First-principles data

ThOsSi$_{3}$ [I4mm, No. 107], (100) face, 10.5 Å thick film
functional: GGA-PBEsol
surface energy σ: 1.72 J/m^2

Ti5In2Sn [I4/mmm], neutral In-on-Ti antisite (next to 4 Sn and 8 Ti), 40-atom cell
functional: HSE
mean density of states in a window of roughly ±0.4 eV centred on E$_{F}$: 0.616 states/eV per atom

PdCrO4 [I41md]
functional: PET-OMat-S (machine-learned potential)
remark: without LO-TO splitting
ω$_{max}$(Γ): 679 cm^-1

SrCaMgP$_{2}$ [Cmc2$_{1}$, No. 36]
functional: GGA-PBEsol
mean atomic volume: 24.2 Å^3/atom

YFBr$_{2}$ [Immm, No. 71], two-dimensional crystal, number of layers: 1
functional: r2SCAN+D3(BJ)
cleavage energy E$_{cl}$: 0.17 J/m^2

BaMg$_{2}$P$_{2}$ [I4/mmm, No. 139], neutral $\mathrm{Mg_{P}}$, 45-atom simulation cell, with respect to the elemental phases
functional: r²SCAN
ΔE$_{f}$: 4.63 eV

YSc$_{2}$InC [P4/mmm, No. 123]
functional: vdW-DF2
mean density of states in a window of roughly ±0.4 eV centred on E$_{F}$: 0.379 states/eV per atom
polycrystalline shear modulus in the Voigt-Reuss-Hill approximation: 64.72 GPa
isotropic Young's modulus in the Voigt–Reuss–Hill (VRH) scheme: 154.1 GPa
elastic constant C$_{11}$: 169.8 GPa
elastic constant C$_{12}$: 50.38 GPa
elastic constant C$_{13}$: 32.13 GPa

Sr$_{2}$FeAlO$_{6}$ [P4/mmm, No. 123], $\mathrm{Ge_{Al}}$, 1 out of 4
functional: HSE12s
remark: doubtful
net spin magnetic moment per cell: 14.99 Bohr magnetons

LiNbO3-type zinc metagermanate
functional: r²SCAN
direction-averaged hole mass m$_{h}$ (harmonic mean): 2.457 m0

PdZrSb2 [P4/nmm], (100) surface, 8.5 Å film
functional: HSE12s+SOC
theoretical band gap E$_{g}$: 0.00 eV

K2RuF6 [P-3m1], neutral F vacancy, 27-atom cell
functional: DFT-LDA
mean density of states in a window of roughly ±0.4 eV centred on E$_{F}$: 0.479 states/eV per atom
spin polarization near the Fermi level: -92.94 %
net spin magnetic moment per cell: 6.995 Bohr magnetons
largest local spin magnetic moment μ$_{spin}$: 2.393 Bohr magnetons

Mg2YPd5 [I4/mmm], neutral N interstitial, 32-atom cell
functional: r2SCAN-L
mean density of states in a window of roughly ±0.4 eV centred on E$_{F}$: 0.308 states/eV per atom

La2Hf2O5Se2 [I4/mmm], (101) surface, 12.0 Å film
functional: HSE
surface energy σ: 0.93 J/m^2

BaIn$_{6}$Al$_{2}$ [P4/mmm, No. 123]
functional: HSE
theoretical band gap E$_{g}$: 0.00 eV

YSi$_{2}$ (yttrium disilicide) [Fddd, No. 70]
functional: HSE
theoretical band gap E$_{g}$: 0.00 eV
experiment: YSi2 (phase not stated): band gap 0 eV (metallic, no gap)

Sc$_{6}$Pd$_{2}$Ga$_{3}$Sn [I4mm, No. 107]
functional: r²SCAN
mean density of states in a window of roughly ±0.4 eV centred on E$_{F}$: 0.642 states/eV per atom
alloy formation enthalpy from the P4/mmm parent compounds Sc$_{3}$PdGa$_{2}$ and Sc$_{3}$PdSn$_{2}$: 19.77 meV/atom